formula, symmetry, case, theory, remark, result
TiTaCoAl3, "Amm2, no. 38", "(0 1 0) surface, d_slab = 7.5 Å", LDA, -, work function 3.87 eV
Ba2SrWO6, "R-3, no. 148", "neutral W on the Ba site (W_{Ba}), 30-atom simulation cell", r2SCAN, -, net spin moment of the cell 2 μB; largest spin moment on one atom 1.479 μB
BeFeNiSi, -, "(110) film, ~8 Å thick, outermost Be replaced by Zn", PBE, -, calculated band gap 0.00 eV
WTi3O8, "Cmmm, no. 65", -, MS2, doubtful, density of states within about 0.4 eV of the Fermi level 0.472 states/eV per atom
LaB6, "Pm-3m, no. 221", "neutral missing La atom (V_{La}), 28-atom simulation cell", PBEsol, doubtful, density of states within about 0.4 eV of the Fermi level 0.061 states/eV per atom
CrNbS4, Cm, "sheet, 2 layers", PBE+D3(BJ), -, calculated band gap 0.00 eV
AlH3, "Pnnm, no. 58", "(0 1 0) surface, d_slab = 11.0 Å", PBEsol, -, distance between the film's outermost nuclei 10.53 Å; shortest distance between two atoms 1.608 Å
Pt4SeS5Te2, -, sheet, PBE+D3(BJ), -, mean distance to the nearest neighbour 2.472 Å; height between the outermost atoms 7.713 Å; lattice constant a 3.702 Å; lattice constant b 6.409 Å; mean distance from Se to its 3 nearest neighbours 2.510 Å; mean distance from S to its 3 nearest neighbours 2.447 Å
Mg5CdO6, "C2/m, no. 12", "neutral missing Mg atom (V_{Mg}) (site 2 of 3), 24-atom simulation cell", PBEsol, -, net spin moment of the cell 1.999 μB; largest spin moment on one atom 0.220 μB
SnGeSTe, "R3m, no. 160", "(11-20) surface, d_slab = 4.1 Å", PBEsol, -, ionization energy 4.85 eV
Al7InP6As2, "C2, no. 5", -, LDA, -, calculated widest gap near the Fermi level 1.466 eV; calculated gap between filled and empty levels 1.466 eV
Ti3SeS2, "Cm, no. 8", "Hf-on-Ti substitution (Hf_{Ti}) (next to 3 S and 3 Se), substitution level 1/18", GFN1-xTB (tight binding), -, density of states within about 0.4 eV of the Fermi level 2.389 states/eV per atom